am-InGaZnO4, O atom (bonded to 1 In, 1 Ga and 2 Zn; 2.70 Å from the defect) at an O vacancy (charge +2; the missing O was bonded to 2 In, 1 Ga and 1 Zn; nearest metals Ga at 2.2 Å, Zn at 2.4 Å, In at 2.4 Å, In at 3.0 Å and Zn at 3.4 Å) / LAK on r2SCAN geometries (remark: such values missed their lab check; a learned potential made the glass; the sign means little, as η is near 1) / nuclear quadrupole coupling constant C_Q of ¹⁷O: -3.01 MHz